{"formula": "the reaction CH3CH2OH* → CH2CH2OH* + H* on Ru(0001) precovered with 1.9 (EtCp) per nm²", "case": "1.59 nm² cell", "xc": "RPBE//rev-vdW-DF2", "remark": "the reactant is unbound in this method, so this means little", "activation energy from the adsorbed reactant [eV]": 1.37}
{"formula": "the reaction RhCl(CO)2* → RhCl(CO)* + CO* on Rh(111) precovered with 3.0 Cl per nm²", "case": "1.01 nm² cell", "xc": "optB88-vdW//rev-vdW-DF2", "remark": "the same calculation in rev-vdW-DF2 missed its lab check on clean surfaces' barriers", "activation energy from the adsorbed reactant [eV]": 0.12, "reverse activation barrier from the separately adsorbed products [eV]": 0.60, "ETS relative to the gas-phase reactant [eV]": -3.32, "ΔETS relative to the clean surface (gas-phase reference for both) [eV]": -0.06}
{"formula": "the reaction Al(Me-amd)(CH3)* → Al(CH3)* + Me-amd* on Al/Sc-terminated Al3Sc(111)", "case": "Me-amd: N,N'-dimethylacetamidinate", "xc": "rev-vdW-DF2", "remark": "this method missed its lab check; DFT didn't follow the whole path", "activation energy from the adsorbed reactant [eV]": 0.36}
{"formula": "loss of one H atom from adsorbed BHCl to the Mo(321) surface, leaving BCl* and H*", "xc": "rev-vdW-DF2", "remark": "this method missed its lab check", "activation energy from the adsorbed reactant [eV]": 0.30}